crystal  symmetry  theory  calculated band gap [eV]
PaCF  C2/m  HSE06 hybrid DFT  0.79